- Li2ReO4 [Cmce, #64]: r²SCANh electronic band gap (r2SCANh hybrid meta-GGA) 1.47 eV, Eg,dir − Eg (r2SCANh) 0.14 eV
- manganese(IV) oxyhydroxide [P1, #1]: r²SCANh electronic band gap (r2SCANh hybrid meta-GGA) 3.46 eV, Eg,dir − Eg (r2SCANh) 0.09 eV
- CeMoO3 [R3c, #161]: r²SCANh electronic band gap (r2SCANh hybrid meta-GGA) 2.62 eV
- Li2FeTe2 [Ibam, #72]: r²SCANh electronic band gap (r2SCANh hybrid meta-GGA) 1.76 eV, Eg,dir − Eg (r2SCANh) 0.05 eV